First-principles data

| Formula | System | Theory | Remark | Ga 1s binding energy shift in the initial-state approximation, relative to the Ga mean in the pristine film [eV] | ΔE_B(Ga 1s, initial state) with respect to the same site in the defect-free cell [eV] |
|---|---|---|---|---|---|
| amorphous oxide with a metal composition of In:Ga:Zn = 1:4:1 | Ga atom (bonded to 4 O; 3.74 Å from the defect) at an O vacancy holding one H (charge +1; as H on metal; the missing O was bonded to 2 Ga and 1 Zn; nearest metals Ga at 1.9 Å, Ga at 1.9 Å, Zn at 2.3 Å, Zn at 3.6 Å and Zn at 3.7 Å) | r²SCAN | not checked against measurements; a learned potential made the glass; without the cell's charged background, about 0.2 eV higher per unit of positive charge; with the core hole its sign may differ | 0.42 | 0.10 |
| InGaZnO4 quenched into the amorphous state at 3 K ps⁻¹ | Ga atom (bonded to 4 O; 3.13 Å from the defect) at an O vacancy (charge +2; the missing O was bonded to 1 In and 1 Ga; nearest metals In at 2.3 Å, Zn at 2.9 Å, Ga at 3.1 Å, In at 3.2 Å and In at 3.3 Å) | r²SCAN | not checked against measurements; a learned potential made the glass; includes a lasting rearrangement of the glass; without the cell's charged background, about 0.2 eV higher per unit of positive charge; with the core hole its sign may differ | 0.24 | 0.43 |
| amorphous InGaO_x (In/Ga = 1/5) | Ga atom (bonded to 5 O; 3.87 Å from the defect) at an O vacancy holding two H (charge +2; as one H on metal and a hydroxyl; the missing O was bonded to 3 Ga; nearest metals Ga at 1.9 Å, Ga at 1.9 Å, Ga at 3.1 Å, Ga at 3.8 Å and Ga at 3.9 Å) | r²SCAN | not checked against measurements; a learned potential made the glass; without the cell's charged background, about 0.2 eV higher per unit of positive charge; with the core hole its sign may differ | 0.00 | 0.36 |
| amorphous GaZnO_x (Ga/Zn = 2/1) | Ga atom (bonded to 4 O; 3.83 Å from the defect) at interstitial H (charge -1; as H on metal; nearest metals Ga at 1.7 Å, Zn at 1.8 Å, Ga at 2.2 Å, Zn at 3.0 Å and Ga at 3.1 Å) | r²SCAN | not checked against measurements; a learned potential made the glass; usually not the lowest form at this charge; without the cell's charged background, about 0.2 eV higher per unit of positive charge; with the core hole its sign may differ | 0.28 | -0.14 |